Simulation summary

Calculations on YAl(BO3)2 (Ibam) with HSE06 yield a theoretical minimum direct energy gap of 6.55 eV.
Calculations on Sc2BrF5 (No. 123) with r²SCAN yield a ΔEf of -3.9 eV atom⁻¹.